Simulation summary

B substituting for Si complexed with Sc substituting for Si in 4H-carborundum (4H, charge state -1, S = 1/2, hexagonal and quasi-cubic Si sites, approximately Cs symmetry) was studied in PBEsol on HSE06 geometries, where its total boron spin population equals 0.01 electrons, its total carbon spin population equals 0.83 electrons, its total scandium spin population equals 0.11 electrons and its total silicon spin population equals 0.06 electrons.
B substituting for Ga complexed with Fe substituting for Ga in alpha-gallium mononitride (charge state 0, total spin 5/2, approximate point group C1) was studied in HSE06, where its total boron spin population equals 0.01 electrons, its total iron spin population equals 4.14 electrons, its total gallium spin population equals 0.09 electrons and its total nitrogen spin population equals 0.76 electrons.